DFT results

1. initially bare wurtzite ZnO(10-10), after replacing 6.0 O per nm² by 2 Br each, 1.34 nm² cell: RPBE//r2SCAN+rVV10 shift of the vacuum level from the unmodified surface (against the potential deep in the slab) 1.25 eV
2. regular C-C bond with added O near the interface of SiO2 on the polar faces of 4H-SiC (model 4), 1.1 Å deep in 4H-SiC, interface 1, Si-face (0001) 4H-SiC/SiO2: HISS (remark: one site in one model; the defect moves or rebonds away from this site; not checked against measurements) binding energy (positive if bound) relative to a free O atom (charge 0 before and after) 4.15 eV, binding energy (positive if bound) relative to a free O atom (Fermi level at mid-gap of 4H-SiC) 4.15 eV, binding energy (positive if bound) relative to a free O atom (Fermi level at the CBM of 4H-SiC) 4.15 eV
3. decomposition of surface-bound NH3 to surface-bound NH2 and hydrogen adatom on W(110): r2SCAN+rVV10//rev-vdW-DF2 (remark: the same calculation in rev-vdW-DF2 missed its lab check) activation barrier from the adsorbed reactant 0.85 eV, energy of the transition state relative to the gas-phase reactant -0.48 eV
4. amorphous In-Ga-Zn oxide (In:Ga:Zn = 5:1:3), O atom (bonded to 1 In, 1 Ga and 1 Zn at 1.83 to 2.15 Å), defect-free, quenched sample 3: r2SCAN meta-GGA (remark: such values missed their lab check; a learned potential made the glass) quadrupole coupling C_Q of ¹⁷O 3.32 MHz, field-gradient asymmetry η 0.72
5. the aqueous cleavage of the Si-O bond of Si(OH)3-OSiH3 (a cluster model of SiO2) by H2PO4⁻, 3 further explicit waters, etchant at 1 mol/L, associative path: ωB97M-V/SMD//B3LYP-D4 (remark: this method missed its lab check) gas-phase electronic part of the Gibbs energy barrier at 25 °C -106.6 kJ/mol, continuum solvation part of the Gibbs energy barrier at 25 °C 105.5 kJ/mol, zero-point part of the Gibbs energy barrier at 25 °C 3.3 kJ/mol, thermal enthalpy part of the Gibbs energy barrier at 25 °C -3.8 kJ/mol, entropic (-TΔS) part of the Gibbs energy barrier at 25 °C 63.3 kJ/mol
6. interstitial H in loosely packed, low-density amorphous InGaZnO4 (5.24 g/cm³), charge state q = -1, hydroxyl with r(O–In) = 2.22, 2.23, 2.41 Å and r(H···O) = 2.15 Å to the next O: r2SCAN meta-GGA (remark: a learned potential made the glass; this method's wavenumbers just missed their lab check) harmonic O-H stretch wavenumber 3635 cm-1, O-H bond length 0.972 Å, Bader charge of H 0.58 e
7. α-quartz SiO2 (space group P3221), Zr on Si's site next to interstitial O, charge 0, C1 symmetry: r2SCAN meta-GGA bond length O-O (at the defect) 1.513 Å, net spin moment 0 μB
8. gas-phase reaction Ag(hfac)(vtms) → Ag(hfac) + SiMe3(vinyl), hfac: hexafluoroacetylacetonato, vtms: vinyltrimethylsilane: a collision-limit estimate on CCSD(T)//PBE0-D3(BJ) (remark: not checked against measurements) log10 of an upper bound on the high-pressure rate constant in s⁻¹ (200 °C) 4.7, log10 of an upper bound on the high-pressure rate constant in s⁻¹ (300 °C) 7.3, log10 of an upper bound on the high-pressure rate constant in s⁻¹ (400 °C) 9.1
9. perovskite phase of NdGaO3, unstressed Pnma phase: GGA-PBEsol (remark: not checked against measurements) lowest zone-center optical phonon (20-atom cell, no LO-TO splitting) 93 cm-1, highest zone-center optical phonon (20-atom cell, no LO-TO splitting) 668 cm-1
10. SiBr3CH3* on the Si-terminated hexagonal MoSi2(10-11) surface: rev-vdW-DF2 C-H bond length within the adsorbate 1.10 Å, C-Si bond length within the adsorbate 1.85 Å, longest Si-Br bond length within the adsorbate 2.24 Å
11. amorphous Si3N4 with F and NH surface densities of 4.3 and 4.3 nm⁻², respectively, etch step (*N)SiF3 + H2O(g) → *NH + SiF3(OH)(g) (H2O breaking the last Si-N back bond; once the site has reacted with 2 HF), Si site with initial Si-F bond lengths of 1.57, 1.57 and 1.58 Å and Si-N of 1.68 Å, cleavage of the 1.68 Å bond, 1.16 nm² surface cell: RPBE//r2SCAN+rVV10 (remark: not checked against measurements; one patch of a glass that a learned potential made; one site of one small amorphous model; the reference surface relaxed to a lower form; the surface is metastable, as it has a lower form) adsorption energy before reaction (negative if bound) -0.22 eV, reaction energy (from the separated reactants to the separated products, at the best site found) -0.39 eV
12. AlN(0001) with three NH2 and one NH3 per four surface Al atoms, bis(2,4-dimethylpentadienyl)ruthenium adsorbed, 1.00 nm² of surface per supercell: transition-state theory on ωB97M-V//r2SCAN+rVV10 (remark: not checked against measurements; the polar slab has an unscreened field) Arrhenius activation energy of molecular desorption (250 °C) 0.74 eV, log10 of the rate constant of molecular desorption in s⁻¹ (150 °C) 8.5, log10 of the rate constant of molecular desorption in s⁻¹ (250 °C) 10.2, log10 of the rate constant of molecular desorption in s⁻¹ (350 °C) 11.4, log10 of the rate constant of molecular desorption in s⁻¹ (450 °C) 12.2
13. a-In-Ga-O (cation ratio In:Ga = 3:1), In atom (with a share of the trapped electrons; neighbours O at 2.17, 2.25, 2.26, 2.28 and 2.42 Å; nearest metal In at 3.11 Å; 3.41 Å from the defect) at interstitial H (charge -1; as a hydroxyl; nearest metals In at 2.5 Å, In at 2.5 Å, In at 2.8 Å, In at 3.0 Å and In at 3.1 Å): r2SCAN meta-GGA (remark: not checked against measurements; a learned potential made the glass; it may ionize in a larger cell; metals trap two of the electrons, and in HSE06 such forms are almost never as stable as charge +1; includes a lasting rearrangement of the glass; without the cell's charged background, about 0.2 eV higher per unit of positive charge; with the core hole its sign may differ) initial-state In 1s binding-energy shift (relative to its element's mean in the defect-free film) 0.43 eV, initial-state In 1s binding-energy shift (relative to the same atom without the defect) 0.76 eV
14. ferroelectric orthorhombic HfO2, O vacancy defect, most stable geometry for each charge state: HSE06 hybrid DFT (remark: not checked against measurements) lowest principal value of the elastic dipole (positive if it expands the crystal) (charge 0) -4.7 eV, middle principal value of the elastic dipole (positive if it expands the crystal) (charge 0) -2.8 eV, highest principal value of the elastic dipole (positive if it expands the crystal) (charge 0) -0.8 eV
15. gaseous AlF2, name: aluminium difluoride: ωB97M-V without VV10//ωB97X-D3(BJ) (remark: not checked against measurements) mean static electronic polarizability 4.71 Å³
16. YPd (space group Cmcm), (001) single crystal, transport along [100], fully diffuse surface scattering (p = 0): r2SCAN + a Boltzmann size-effect model (remark: not checked against measurements; its bulk resistivity comes from a calculation that missed its lab check) square-wire resistivity at 295 K (5 nm wide) 29.2 μΩ cm, square-wire resistivity at 295 K (10 nm wide) 22.1 μΩ cm, square-wire resistivity at 295 K (20 nm wide) 18.5 μΩ cm
17. Si at an Al site of the [001] Σ5 (310) symmetric tilt grain boundary in θ-CuAl2, substituted for Al where the boundary is most open, one solute atom per 0.91 nm² of grain boundary: r2SCAN meta-GGA (remark: not checked against measurements) segregation energy from a substitutional site in bulk CuAl2 (negative if bound) 0.09 eV
18. RuAl (space group Pm-3m), Ta migration by the vacancy mechanism, on Al's site, paired with a vacancy of Al: RPBE on r2SCAN geometries (remark: not checked against measurements; the vacancy wasn't relaxed in its final electronic state) solute-vacancy binding energy (positive if they attract) -0.06 eV
19. the gas-phase dissociation IrOI2⁻ → IrI2 + O⁻: ωB97M-V//ωB97X-D3(BJ) (remark: not checked against measurements; unsure, as CCSD(T) disagrees) dissociation energy at 0 K 5.69 eV
20. tetragonal P42/nmc Hf0.5Zr0.5O2 with Gd and Ta substituting 12.5% and 12.5% of the cations, respectively, cell and ions relaxed to zero stress, single Hf12Zr12Gd4Ta4O64 SQS cell: r2SCAN+rVV10 (remark: not checked against measurements) shortest edge of the pseudocubic cell 5.108 Å, middle edge of the pseudocubic cell 5.119 Å, longest edge of the pseudocubic cell 5.196 Å
21. reaction Mo(EtCp)2* + O* → Mo(EtCp)* + cyclo[C(CH2CH3)(O)CHCHCHCH]* on Mo(110): RPBE//rev-vdW-DF2 (remark: the saddle is only one stage's, and another may be higher; a lower path, on which other bonds change too, may exist; DFT didn't follow the whole path) activation barrier from the separately adsorbed reactants 2.83 eV
22. NbPSe (space group Immm), r2SCAN-optimized geometry with lattice parameters a < b < c: r2SCAN meta-GGA product ρλ of resistivity and mean free path (constant mean free path, along a) 21.0 ×10⁻¹⁶ Ω m², product ρλ of resistivity and mean free path (constant mean free path, along b) 19.5 ×10⁻¹⁶ Ω m², product ρλ of resistivity and mean free path (constant mean free path, along c) 39.6 ×10⁻¹⁶ Ω m², product ρλ of resistivity and mean free path (constant mean free path, from the conductivity's mean over directions) 24.1 ×10⁻¹⁶ Ω m²
23. a parallel bilayer of MoSe2 with its upper layer shifted 1/6 of the cell's long diagonal from AbA AbA stacking, at +1% biaxial strain, sites lettered from the bottom, anions in capitals, AbA BcB is at 1/3: r2SCAN+rVV10 (remark: not checked against measurements) energy relative to AbA BcB stacking 47.22 meV per unit cell, interlayer spacing between the facing atomic planes 3.608 Å, electrostatic potential step (vacuum above minus below) -8.5 mV
24. Nb4N3 (space group I4/mmm), Co diffusion via vacancies, replacing niobium, with a niobium-site vacancy as its partner: RPBE on r2SCAN geometries (remark: the same calculation in r2SCAN missed its lab check; a lower path may be missing) activation energy of diffusion at a fixed vacancy concentration 2.86 eV